First-principles data

Q: What does HSE06 give for N substituting for O near the a-HfO2/a-In3GaZn2O8 interface (0.5 Å deep in the a-In3GaZn2O8 layer measured from interface 1, bonded to 1 Ga, 1 Hf and 1 Zn) (remark: one site in one model; a metastable level; the glass itself may hold the carrier; includes a wider rearrangement of the stack; not converged with the cell's size; its depth differs with its charge; this method missed its lab check)?
A: The (+4/+3) charge transition level above the a-HfO2 VBM is 1.87 eV and the (+4/+3) charge transition level below the CBM of amorphous HfO2 is 3.69 eV.

Task: estimate the TASK result for O-deficient site (V_O) with added H close to the a-HfO2/a-SiO2 interface (distance from interface 1 into the amorphous SiO2: 1.5 Å) (remark: one site in one model; the defect moves or rebonds away from this site; includes a wider rearrangement of the stack; the same calculation in HSE06 missed its lab check).
Answer: (+1/-1) charge transition level above the a-HfO2 VBM 3.78 eV

Task: estimate the HSE06 result for O-vacancy defect near the interface of an amorphous La2O3 film on amorphous HfO2 (distance to interface 1 = 4.9 Å, in a-La2O3, La coordination number 4) (remark: one site in one model; the glass itself may hold the carrier; this method missed its lab check).
Answer: (-1/-2) charge transition level above the a-HfO2 VBM 5.28 eV and (-1/-2) charge transition level below the CBM of amorphous HfO2 0.28 eV

Q: What does r²SCAN give for interstitial oxygen near the interface between amorphous HfO2 and the underlying amorphous Al2O3 (3.2 Å deep in amorphous HfO2 measured from interface 2, +2 state with 1 Al, 1 Hf and 1 O neighbours, -2 state with 1 Al and 2 Hf neighbours) (remark: one site in one model; a metastable level in HSE06; the same calculation in HSE06 missed its lab check)?
A: The (0/-1) charge transition level above the a-HfO2 VBM is 1.35 eV.